Calculations on the Sr_Hf-Va_O associate in ordered Hf0.5Zr0.5O2 (space group Pc, No. 7) (polar orthorhombic phase, Hf and Zr in alternate (001) planes, charge -1, spin 1/2, on the O site with 2 Hf and 1 Zr at a mean 2.11 Å, about C1 symmetry, nucleus: O with 2 Hf at 2.12 to 2.24 Å and 2 Zr at 2.15 to 2.21 Å, 2.21 Å from the atom with the most spin) with HSE06 yield an isotropic ¹⁷O hyperfine constant A_iso of -11.9 MHz, an electron–nuclear dipolar coupling constant T for ¹⁷O (A∥ = A_iso + 2T) of -1.51 MHz, a quadrupolar coupling constant χ of oxygen-17 of -1.21 MHz, an asymmetry parameter of the electric-field-gradient (EFG) tensor of 0.26, a Voronoi spin population of the atom of 0.012 electrons and a l = 0 projected spin population in the atom's PAW sphere of 0.001 electrons.
Calculations on the Al_Si-Ti_Hf associate in zircon-type HfSiO4 (charge +1, spin 1, about C1 symmetry, nucleus: O with 1 Al at 1.76 Å, 1 Ti at 1.95 Å and 1 Hf at 2.81 Å, 2.89 Å from the atom with the most spin) with r2SCAN on HSE06 geometries (remark: in a test radical the isotropic part was over 25% off the all-electron value) yield an isotropic ¹⁷O hyperfine constant A_iso of -45.9 MHz and an electron–nuclear dipolar coupling constant T for ¹⁷O (A∥ = A_iso + 2T) of -43.5 MHz.
With DD-PBE0 on HSE06 geometries, we obtain for the C_O-Cl_O associate in monoclinic ZrO2 (space group P21/c, No. 14) (charge 0, spin 1/2, on the O site with 4 Zr at a mean 2.21 Å and the O site with 3 Zr at a mean 2.09 Å, about C1 symmetry, nucleus: O with 3 Zr at 2.04 to 2.18 Å, 4.27 Å from the atom with the most spin) (remark: this charge is never the stable one) an isotropic ¹⁷O hyperfine constant A_iso of -4.43 MHz, an electron–nuclear dipolar coupling constant T for ¹⁷O (A∥ = A_iso + 2T) of -2.28 MHz and a Voronoi spin population of the atom of 0.013 electrons.
Calculations on the Ca_Hf-S_O associate in monoclinic HfO2 (charge -1, spin 1/2, on the O site with 3 Hf at a mean 2.08 Å, about C1 symmetry, nucleus: O with 3 Hf at 2.09 to 2.20 Å and 1 Ca at 2.35 Å, 2.94 Å from the atom with the most spin) with DD-PBE0 on HSE06 geometries (remark: this charge is never the stable one) yield an isotropic ¹⁷O hyperfine constant A_iso of -13.3 MHz, an electron–nuclear dipolar coupling constant T for ¹⁷O (A∥ = A_iso + 2T) of -5.54 MHz, a quadrupolar coupling constant χ of oxygen-17 of 0.64 MHz and a Voronoi spin population of the atom of 0.037 electrons.
Calculations on the Ge_Al-Hf_Al associate in sapphire (Al2O3) (charge -1, spin 1/2, about C3 symmetry, nucleus: O with 4 Al at 1.86 to 1.98 Å, 3.02 Å from the atom with the most spin, mean of 3 alike) with r2SCAN on HSE06 geometries (remark: in a test radical the isotropic part was over 25% off the all-electron value) yield an isotropic ¹⁷O hyperfine constant A_iso of -22.2 MHz and an electron–nuclear dipolar coupling constant T for ¹⁷O (A∥ = A_iso + 2T) of -2.84 MHz.
With PBEsol on HSE06 geometries, we obtain for Al on La's site next to N on O's site in hexagonal La2O3 (space group P-3m1) (charge +2, spin 1/2, on the O site with 4 La at a mean 2.39 Å, about C1 symmetry, nucleus: O with 5 La at 2.42 to 2.98 Å, 3.14 Å from the atom with the most spin) an isotropic ¹⁷O hyperfine constant A_iso of -5.33 MHz, an electron–nuclear dipolar coupling constant T for ¹⁷O (A∥ = A_iso + 2T) of -5.55 MHz, a quadrupolar coupling constant χ of oxygen-17 of 0.80 MHz and a Voronoi spin population of the atom of 0.037 electrons.
Calculations on the Ga_Ge-Va_O associate in argutite (GeO2) (charge 0, spin 1/2, about Cs symmetry, nucleus: O with 3 Ge at 1.85 to 1.94 Å, 3.32 Å from the atom with the most spin, mean of 2 alike) with HSE06 (remark: this charge is never the stable one) yield an isotropic ¹⁷O hyperfine constant A_iso of -17.6 MHz, an electron–nuclear dipolar coupling constant T for ¹⁷O (A∥ = A_iso + 2T) of -3.02 MHz, a quadrupolar coupling constant χ of oxygen-17 of 7.57 MHz, an asymmetry parameter of the electric-field-gradient (EFG) tensor of 0.21, a Voronoi spin population of the atom of 0.025 electrons and a l = 0 projected spin population in the atom's PAW sphere of 0.002 electrons.
With DD-PBE0 on HSE06 geometries, we obtain for the C_O-Mg_Ga associate in monoclinic Ga2O3 (charge 0, spin 1/2, on the O site with 3 Ga at a mean 1.91 Å and the Ga site with 6 O at a mean 2.00 Å, about C1 symmetry, nucleus: O with 3 Ga at 1.84 to 1.91 Å, 2.94 Å from the atom with the most spin) an isotropic ¹⁷O hyperfine constant A_iso of -20.9 MHz, an electron–nuclear dipolar coupling constant T for ¹⁷O (A∥ = A_iso + 2T) of -4.26 MHz, a quadrupolar coupling constant χ of oxygen-17 of 6.50 MHz and a Voronoi spin population of the atom of 0.026 electrons.
With PBEsol on HSE06 geometries, we obtain for vanadium substituting for Zn in ZnO (charge +1, spin 1, about C3v symmetry, nucleus: O with 1 V at 1.92 Å and 3 Zn at 2.02 Å, 1.92 Å from the atom with the most spin) an isotropic ¹⁷O hyperfine constant A_iso of 1.18 MHz, an electron–nuclear dipolar coupling constant T for ¹⁷O (A∥ = A_iso + 2T) of 2.09 MHz, a quadrupolar coupling constant χ of oxygen-17 of -0.01 MHz and a Voronoi spin population of the atom of 0.031 electrons.
Calculations on the Al_Y-H_i associate in cubic Y2O3 (charge +2, spin 1/2, on the Y site with 6 O at a mean 2.28 Å, about C1 symmetry, nucleus: O with 1 Al at 1.82 Å and 3 Y at 2.37 to 2.60 Å, 2.83 Å from the atom with the most spin) with DD-PBE0 on HSE06 geometries yield an isotropic ¹⁷O hyperfine constant A_iso of -7.42 MHz, an electron–nuclear dipolar coupling constant T for ¹⁷O (A∥ = A_iso + 2T) of -8.44 MHz, a quadrupolar coupling constant χ of oxygen-17 of -2.48 MHz and a Voronoi spin population of the atom of 0.047 electrons.
With PBEsol on HSE06 geometries, we obtain for the S_O defect in rutile SnO2 (space group P42/mnm, No. 136) (charge +1, spin 1/2, about C2v symmetry, nucleus: O with 3 Sn at 2.07 to 2.08 Å, 2.9 Å from the atom with the most spin, mean of 4 alike) (remark: this charge is never the stable one) an isotropic ¹⁷O hyperfine constant A_iso of -2.16 MHz, an electron–nuclear dipolar coupling constant T for ¹⁷O (A∥ = A_iso + 2T) of -6.17 MHz, a quadrupolar coupling constant χ of oxygen-17 of 5.83 MHz and a Voronoi spin population of the atom of 0.037 electrons.
Calculations on the Re_Si defect in quartz (SiO2) (space group P3221, No. 154) (charge +2, spin 1/2, about C2 symmetry, nucleus: O with 2 Si at 1.58 to 1.63 Å, 4.08 Å from the atom with the most spin, mean of 2 alike) with HSE06 yield an isotropic ¹⁷O hyperfine constant A_iso of -0.74 MHz, an electron–nuclear dipolar coupling constant T for ¹⁷O (A∥ = A_iso + 2T) of -0.72 MHz, a quadrupolar coupling constant χ of oxygen-17 of -5.59 MHz, an asymmetry parameter of the electric-field-gradient (EFG) tensor of 0.16, a Voronoi spin population of the atom of 0.003 electrons and an integrated p spin density inside the atomic PAW sphere of 0.002 electrons.